Crystal  Case  Functional  Remark  Result
amorphous InZnO_x (In/Zn = 2/1)  O atom (of a hydroxyl; neighbours Zn at 1.91 Å (which has 4 O), In at 2.29 Å (6 O); H at 0.974 Å; 0.97 Å from the defect) at an O vacancy holding two H (charge +2; as one H on metal and a hydroxyl; the missing O was bonded to 4 In; nearest metals In at 2.1 Å, In at 2.3 Å, In at 2.3 Å, In at 2.7 Å and Zn at 3.7 Å)  r2SCAN meta-GGA  such values missed their lab check; a learned potential made the glass; the sign means little, as η is near 1  quadrupole coupling C_Q of ¹⁷O 5.62 MHz; field-gradient asymmetry η 0.94
amorphous In-Ga-Zn oxide (In:Ga:Zn = 3:2:1)  O atom (bonded to 3 In; to 4 In without the defect; 3.00 Å from the defect) at an O vacancy with one H 2.3 Å away (charge -1; as H on metal; the missing O was bonded to 2 In and 2 Ga; the metals nearest to the vacant site are In at 1.8 Å, Ga at 2.2 Å, In at 2.4 Å, Ga at 2.4 Å and In at 2.8 Å)  LAK on r2SCAN geometries  such values missed their lab check; a learned potential made the glass; metals trap two of the electrons, and in HSE06 such forms are almost never as stable as charge +1  quadrupole coupling C_Q of ¹⁷O 3.03 MHz
a-InGaZnO (In:Ga:Zn = 3:1:1)  O atom (bonded to 1 Ga and 2 Zn at 1.81 to 1.91 Å), defect-free, quenched sample 6  r2SCAN with semicore states  such values missed their lab check; a learned potential made the glass  quadrupole coupling C_Q of ¹⁷O 5.18 MHz
amorphous In-Ga-Zn oxide (In:Ga:Zn = 1:1:4)  O atom (bonded to 2 In, 1 Ga and 1 Zn; 2.92 Å from the defect) at an O vacancy (charge 0; the missing O was bonded to 2 In and 2 Zn; nearest metals In at 1.5 Å, Zn at 1.8 Å, Zn at 2.2 Å, Ga at 3.0 Å and In at 3.1 Å)  LAK on r2SCAN geometries  such values missed their lab check; a learned potential made the glass  quadrupole coupling C_Q of ¹⁷O -1.67 MHz
amorphous GaZnO_x (Ga/Zn = 1/1)  O atom (bonded to 2 Ga and 1 Zn; 3.68 Å from the defect) at an O vacancy holding two H (charge 0; as two H on metals; the missing O was bonded to 2 Ga and 1 Zn; nearest metals Ga at 1.7 Å, Ga at 2.9 Å, Ga at 3.1 Å, Zn at 3.6 Å and Ga at 3.7 Å)  HSE06 on r2SCAN geometries  such values missed their lab check; a learned potential made the glass; includes a lasting rearrangement of the glass  quadrupole coupling C_Q of ¹⁷O 5.18 MHz
amorphous GaZnO_x (Ga/Zn = 5/1)  O atom (bonded to 3 Ga; 2.55 Å from the defect) at interstitial H (charge -1; as H on metal; nearest metals Ga at 1.6 Å, Ga at 1.6 Å, Ga at 2.9 Å, Ga at 3.0 Å and Ga at 3.3 Å)  r2SCAN meta-GGA  such values missed their lab check; a learned potential made the glass; usually not the lowest form at this charge  quadrupole coupling C_Q of ¹⁷O 6.59 MHz; field-gradient asymmetry η 0.43
amorphous In-Ga-Zn oxide (In:Ga:Zn = 1:3:2)  O atom (bonded to 2 Ga and 1 Zn; 1.96 Å from the defect) at interstitial H (charge -1; as a hydroxyl; nearest metals Zn at 2.6 Å, Zn at 2.7 Å, Ga at 2.7 Å, In at 2.8 Å and Ga at 2.9 Å)  HSE06 on r2SCAN geometries  such values missed their lab check; a learned potential made the glass; metals trap two of the electrons, and in HSE06 such forms are almost never as stable as charge +1  quadrupole coupling C_Q of ¹⁷O 5.33 MHz
amorphous InGaO_x (In/Ga = 3/1)  O atom (bonded to 3 In and 1 Ga at 1.87 to 2.38 Å), defect-free, quenched sample 8  LAK on r2SCAN geometries  such values missed their lab check; a learned potential made the glass  quadrupole coupling C_Q of ¹⁷O 4.17 MHz
amorphous InZnO_x (In/Zn = 1/2)  O atom (bonded to 1 In and 4 Zn; 3.49 Å from the defect) at interstitial H (charge +1; as a hydroxyl; nearest metals Zn at 2.3 Å, Zn at 2.4 Å, Zn at 2.6 Å, Zn at 2.6 Å and Zn at 2.6 Å)  r2SCAN meta-GGA  such values missed their lab check; a learned potential made the glass  quadrupole coupling C_Q of ¹⁷O -1.48 MHz; field-gradient asymmetry η 0.77
amorphous GaZnO_x (Ga/Zn = 2/1)  O atom (bonded to 2 Ga and 1 Zn at 1.83 to 1.97 Å), defect-free, quenched sample 5  LAK on r2SCAN geometries  such values missed their lab check; a learned potential made the glass  quadrupole coupling C_Q of ¹⁷O 4.75 MHz
amorphous GaZnO_x (Ga/Zn = 1/2)  O atom (bonded to 1 Ga and 2 Zn; 3.50 Å from the defect) at an O vacancy holding one H (charge -1; as H on metal; the missing O was bonded to 3 Ga; nearest metals Ga at 1.5 Å, Ga at 1.9 Å, Ga at 2.0 Å, Zn at 2.5 Å and Zn at 3.4 Å)  LAK on r2SCAN geometries  such values missed their lab check; a learned potential made the glass; it may ionize in a larger cell; metals trap two of the electrons, and in HSE06 such forms are almost never as stable as charge +1  quadrupole coupling C_Q of ¹⁷O 5.37 MHz
amorphous InGaO_x (In/Ga = 1/2)  O atom (bonded to 3 In at 2.04 to 2.30 Å), defect-free, quenched sample 6  LAK on r2SCAN geometries  such values missed their lab check; a learned potential made the glass  quadrupole coupling C_Q of ¹⁷O 5.35 MHz
a-InGaZnO (In:Ga:Zn = 1:2:1)  O atom (bonded to 2 In and 1 Ga; 2.84 Å from the defect) at an O vacancy (charge +2; the missing O was bonded to 1 In and 2 Ga; nearest metals Ga at 2.1 Å, Ga at 2.3 Å, In at 3.2 Å, In at 3.4 Å and Ga at 3.5 Å)  HSE06 on r2SCAN geometries  such values missed their lab check; a learned potential made the glass; the structure isn't a minimum in HSE06; includes a lasting rearrangement of the glass  quadrupole coupling C_Q of ¹⁷O 6.06 MHz
amorphous GaZnO_x (Ga/Zn = 1/5)  O atom (bonded to 4 Zn; 3.69 Å from the defect) at an O vacancy (charge 0; the missing O was bonded to 1 Ga and 2 Zn; nearest metals Zn at 1.6 Å, Zn at 1.6 Å, Ga at 1.6 Å, Zn at 3.2 Å and Zn at 3.4 Å)  HSE06 on r2SCAN geometries  such values missed their lab check; a learned potential made the glass  quadrupole coupling C_Q of ¹⁷O 2.39 MHz
amorphous InGaO_x (In/Ga = 1/5)  O atom (bonded to 3 Ga; 2.93 Å from the defect) at an O vacancy (charge 0; the missing O was bonded to 3 Ga; nearest metals Ga at 1.5 Å, Ga at 2.0 Å, Ga at 2.1 Å, In at 3.5 Å and Ga at 3.7 Å)  HSE06 on r2SCAN geometries  such values missed their lab check; a learned potential made the glass  quadrupole coupling C_Q of ¹⁷O 4.73 MHz
amorphous In-Zn oxide (In:Zn = 5:1)  O atom (bonded to 3 In and 1 Zn; 1.92 Å from the defect) at an O vacancy (charge +2; the missing O was bonded to 4 In; nearest metals In at 1.8 Å, In at 2.4 Å, In at 2.9 Å, In at 3.0 Å and Zn at 3.2 Å)  LAK on r2SCAN geometries  such values missed their lab check; a learned potential made the glass  quadrupole coupling C_Q of ¹⁷O 3.03 MHz
a-InGaZnO (In:Ga:Zn = 2:1:3)  O atom (bonded to 1 In, 1 Ga and 2 Zn at 1.86 to 2.26 Å), defect-free, quenched sample 3  r2SCAN with semicore states  such values missed their lab check; a learned potential made the glass  quadrupole coupling C_Q of ¹⁷O -2.07 MHz
a-InGaZnO (In:Ga:Zn = 1:4:1)  O atom (bonded to 3 In and 1 Ga at 2.03 to 2.23 Å), defect-free, quenched sample 7  LAK on r2SCAN geometries  such values missed their lab check; a learned potential made the glass  quadrupole coupling C_Q of ¹⁷O 2.28 MHz
a-InGaZnO (In:Ga:Zn = 2:3:1)  O atom (bonded to 2 In and 1 Ga; 2.90 Å from the defect) at an O vacancy holding one H (charge -1; as H on metal; the missing O was bonded to 1 In and 2 Ga; nearest metals In at 1.8 Å, Ga at 1.8 Å, Ga at 2.4 Å, Zn at 2.8 Å and In at 2.9 Å)  LAK on r2SCAN geometries  such values missed their lab check; a learned potential made the glass; metals trap two of the electrons, and in HSE06 such forms are almost never as stable as charge +1  quadrupole coupling C_Q of ¹⁷O 5.06 MHz
amorphous-phase InGaZnO4  O atom (bonded to 2 In, 1 Ga and 1 Zn; to 1 In, 1 Ga and 1 Zn without the defect; 3.60 Å from the defect) at an O vacancy with one H 2.3 Å away (charge +1; as H on metal; the missing O was bonded to 1 In, 1 Ga and 2 Zn; the metals nearest to the vacant site are Ga at 2.0 Å, Zn at 2.2 Å, Zn at 2.4 Å, In at 3.0 Å and Ga at 3.1 Å)  r2SCAN meta-GGA  such values missed their lab check; a learned potential made the glass; the sign means little, as η is near 1  quadrupole coupling C_Q of ¹⁷O -2.59 MHz; field-gradient asymmetry η 0.92
a-InGaZnO (In:Ga:Zn = 1:1:2)  O atom (bonded to 2 In and 1 Ga at 1.81 to 2.13 Å), defect-free, quenched sample 7  LAK on r2SCAN geometries  such values missed their lab check; a learned potential made the glass  quadrupole coupling C_Q of ¹⁷O 3.99 MHz
a-InGaZnO (In:Ga:Zn = 4:1:1)  O atom (bonded to 1 In, 1 Ga and 1 Zn at 1.83 to 2.13 Å), defect-free, quenched sample 6  r2SCAN with semicore states  such values missed their lab check; a learned potential made the glass  quadrupole coupling C_Q of ¹⁷O -3.96 MHz
amorphous InGaO_x (In/Ga = 2/1)  O atom (bonded to 3 In and 1 Ga; 3.61 Å from the defect) at interstitial H (charge +1; as a hydroxyl; nearest metals Ga at 2.4 Å, In at 2.6 Å, Ga at 2.9 Å, In at 2.9 Å and In at 3.1 Å)  HSE06 on r2SCAN geometries  such values missed their lab check; a learned potential made the glass  quadrupole coupling C_Q of ¹⁷O 2.79 MHz
a-InGaZnO (In:Ga:Zn = 5:1:3)  O atom (bonded to 3 In and 1 Zn; 3.69 Å from the defect) at interstitial H (charge +1; as a hydroxyl; nearest metals Ga at 2.3 Å, In at 2.5 Å, Ga at 2.8 Å, In at 2.9 Å and Zn at 3.0 Å)  HSE06 on r2SCAN geometries  such values missed their lab check; a learned potential made the glass; includes a lasting rearrangement of the glass  quadrupole coupling C_Q of ¹⁷O 2.69 MHz